DFT results

Compound, Space group, Case, Functional, Remark, Highest stable charge [e], Lowest stable charge [e]
zinc-blende GaP, F-43m, Na on Ga's site, DD-RSH-CAM, a further charge may be stable, 0.00, -2
rutile TiO2, P42/mnm, B on Ti's site, r2SCAN with HSE06 band edges, a further charge may be stable; this method missed its lab check, 3, -1
substrate-free 1L 2H-WS2 containing an intralayer B interstitial, -, -, dielectric-dependent range-separated hybrid r2SCAN, -, 1, -1
2H-WSe2, -, potassium interstitial, HSE06 hybrid DFT, a lower state may be missing; this method missed its lab check, 1, 0.00
zinc-blende Ge0.5Si0.5, -, indium-for-silicon substitution, r2SCAN with HSE06 band edges, a further charge may be stable; this method missed its lab check, 0.00, -1
zinc-blende AlP, #216, boron interstitial, HSE06 hybrid DFT, a lower state may be missing; this method missed its lab check, 3, -1
ordered In0.75Al0.25As, #215, "titanium-for-indium substitution, alloy with an ordered atomic arrangement", r2SCAN+rVV10 with HSE06 band edges, this method missed its lab check, 1, 0.00
baddeleyite (ZrO2), -, lanthanum-for-zirconium substitution, HSE06 hybrid DFT, not checked against measurements, 1, -1
HfO2, Pca21, interstitial Pd, DD-RSH-CAM, a further charge may be stable; a lower state may be missing; this method missed its lab check, 4, -4
alpha-quartz SiO2, -, boron interstitial, HSE06 hybrid DFT, a lower state may be missing; this method missed its lab check, 3, -2